First-principles data

rhombohedral lead cobalt manganese fluoride (PbCoMnF6) (R3, #146) (ion: F, by: vacancy, directions: 3) was studied in HSE06 (on a learned potential's structures, which DFT didn't relax again where its forces were small, with any size correction from that potential's own relaxations, and in HSE06's lattice), where its HSE06 hybrid-functional 3D percolation barrier for fluorine vacancy hopping equals 0.31 eV.